Calculated properties

crystal & space group & case & functional & remark & result \\
\hline
ScInAlN$_{3}$ & P2/m & neutral vacancy on the N sublattice (V$_{\mathrm{N}}$) (next to 1 Al, 3 In and 2 Sc), 48-atom supercell, elemental reference states & r2SCAN+D3(BJ) & - & E$_{form}$ 3.11 eV \\
Pd2Zn5 & P4/mbm & - & HSE06 hybrid DFT & doubtful: it includes the strain energy of another functional's geometry & formation enthalpy -0.41 eV/atom \\
Ga2Al3As5 & Cm & (010) surface, 8.0 Å film & PET-OMAD-S (machine-learned potential) & - & surface formation energy 0.72 J m⁻² \\
Zr$_{2}$N & I4$_{1}$/amd & - & r2SCAN meta-GGA & - & lattice constant a 4.522 Å; unit-cell edge length c 9.632 Å; ρ 6.624 g/cm³; mean nearest-neighbour distance 2.240 Å; shortest interatomic distance 2.240 Å \\
Ba4Mg3 & I4/mmm & (101) surface, 4.2 Å film & GGA-PBEsol & - & work function 2.47 eV \\
Co$_{5}$Pt$_{3}$Ni$_{6}$ & P3m1 & - & HSE06 hybrid DFT & doubtful: it includes the strain energy of another functional's geometry & formation enthalpy -0.08 eV/atom \\
Ba$_{2}$Pd$_{6}$GeAs & R$\bar{3}$m & neutral vacancy on the Ba sublattice (V$_{\mathrm{Ba}}$), 30-atom supercell, elemental reference states & r2SCAN meta-GGA & doubtful & E$_{form}$ 3.68 eV \\
YNi2CuGa4 & R-3m & (10-10) surface, 5.8 Å film & N12 & doubtful: the cells may differ in a second way, such as a distortion that only some of them made, so their differences needn't come from the stated change & work function 3.73 eV \\